Calculated properties

According to HISS, monoclinic ordered ZrW0.5Mo0.5S4 (Pm) (remark: doubtful: the average over energy may be far from the value at the Fermi level itself, and can even change the other way) has a D(E) averaged from about 0.4 eV below to about 0.4 eV above EF of 0.280 states/eV per atom. At the r2SCAN+rVV10 level, orthorhombic Y4ZnGa3 (100) (Imm2) (9.9 Å thick) shows a D(E) averaged from about 0.2 eV below to about 0.2 eV above EF of 0.902 states/eV per atom. According to hybrid DFT (HSE06), MgCdS2 (Pmmn) has a computed E_gap of 2.22 eV. According to PBEsol+D3(BJ), a boron dopant on a beryllium site (B_Be) (site 1 of 3) in trigonal Be3Zn3SeTe5 (P3m1) (1/9 substitution) (remark: doubtful) has a total magnetization of the cell of 0.369 Bohr magnetons and a highest spin moment of any atom of 0.031 Bohr magnetons. At the TM level, a neutral selenium-on-sodium antisite (Se_Na) (site 2 of 2) in tetragonal Na2BeGeSe4 (I-4) (32 atoms per supercell) (remark: doubtful) shows a total magnetization of the cell of 1 Bohr magnetons and a highest spin moment of any atom of 0.327 Bohr magnetons. According to TPSS, trigonal Ba2SeH2 (P-3m1) (remark: doubtful: it includes the strain energy of another functional's geometry) has a ΔHf of -1.20 eV/atom. At the DFT-PBEsol level, a neutral molybdenum-on-zirconium antisite (Mo_Zr) in monoclinic Zr2Mo3Si4 (P2_1/c) (relative to the pure elements, supercell of 36 atoms) shows a ΔEf of 2.39 eV. At the MACE-MPA-0 (machine-learned potential) level, a bismuth dopant on a tellurium site (Bi_Te) in monoclinic ZrNbSe2Te2 (P2/m) (1/8 substitution) (remark: doubtful: it includes the strain energy of another functional's geometry) shows a substitutional energy of 1.16 eV. According to DFT (r2SCAN), a silver dopant on a copper site (Ag_Cu) (site 3 of 5) in tetragonal Pt7Cu5 (P4mm) (20% Ag substitution) has an a of 2.765 Å, a cell parameter along the c axis of 22.27 Å, a mean distance between the dopant and its 12 nearest neighbours of 2.843 Å and a relative change in mean atomic volume of 3.209 %. At the DFT (r2SCAN) level, a nickel dopant on an iron site (Ni_Fe) in tetragonal Hf3Fe2Cu (P4/mmm) (1/8 substitution) shows a D(E) averaged from about 0.4 eV below to about 0.4 eV above EF of 0.671 states/eV per atom and a spin polarization P close to the Fermi level of 3.03 %. At the hybrid DFT (HSE06) level, tetragonal GdNi4As2 (100) (P4_2/mnm) (10.8 Å thick) (remark: doubtful: it includes the strain energy of another functional's geometry) shows a surface energy of 1.19 J/m^2. According to DFT (LDA), neutral interstitial phosphorus (P_i) in orthorhombic ordered In0.75Al0.25P0.25Sb0.75 (Pmm2) (32 atoms per supercell) (remark: doubtful) has a total magnetization of the cell of 0.309 Bohr magnetons and a highest spin moment of any atom of 0.139 Bohr magnetons. At the DFT-PBEsol level, a strontium dopant on a lanthanum site (Sr_La) in tetragonal LaTi2O6 (I-42m) (1/4 substitution) shows a substitutional energy of 3.18 eV. According to PET-OMat-S+D3(BJ) (machine-learned potential), orthorhombic ordered CsNa0.5Li0.5Te0.25Se0.75 (Fmm2) has a ΔHf of -1.14 eV/atom. According to TASK, cubic YFeF6 (001) (Fm-3m) (4.1 Å thick) has a highest spin moment of any atom of 4.356 Bohr magnetons. At the DFT (LDA) level, a sheet of ScI3 (R-3) (1 layer) shows an electron affinity of 4.35 eV. At the DFT (r2SCAN) level, a neutral calcium-on-barium antisite (Ca_Ba) (next to 2 Ba, 8 Ca and 4 Sr) in monoclinic Ba5Sr2Ca5 (C2/m) (36 atoms per supercell) shows an average outward displacement of the defect's nearest neighbors of -0.049 Å and a largest atomic shift in the host crystal of 0.104 Å. At the DFT-PBEsol level, Ca2LaBiO6 (R-3) shows a ΔHf of -2.44 eV/atom. According to PET-MAD-S 1.6 (machine-learned potential), Ti3CuAg2S8 (R-3m) has a ΔHf of -1.04 eV/atom. At the HSE12s level, Y3NiTe (P21/m) shows a D(E) averaged from about 0.4 eV below to about 0.4 eV above EF of 0.705 states/eV per atom. According to r2SCAN+rVV10, monoclinic Ca5MnP4 (010) (Cm) (6.1 Å thick) (remark: not the ground state) has an ionization energy of 3.42 eV. At the DFT-PBEsol level, tetragonal Mo2IrNiGe2 (001) (P-4m2) (12.6 Å thick) shows a surface energy of 1.69 J/m^2. At the DFT (r2SCAN) level, trigonal Cu3Al (11-20) (P3m1) (6.6 Å thick) shows an average nearest-neighbour interatomic distance of 2.451 Å, a film thickness (nucleus to nucleus) of 5.659 Å and a smallest interatomic separation of 2.376 Å. At the DFT (r2SCAN) level, the (101) surface of Y2Sc4Sn3O2 (I4/mmm) (4.3 Å film) shows a computed E_gap of 0.00 eV.